Simulation summary

* a-Al2O3/a-InGaZnO4 stack, added Cl atom (bonded to 1 Al at 2.18 Å and 1 In at 2.58 Å with an angle of 108°; 2.1 Å into the amorphous Al2O3 from the interface) at an O vacancy with added Cl (charge +1; 2.1 Å into the amorphous Al2O3 from the interface) in a stack: DFT-HSE06 (remark: one small model of the interface; includes a wider rearrangement of the stack) ground-state Cl partial charge from intrinsic atomic orbitals -0.14 e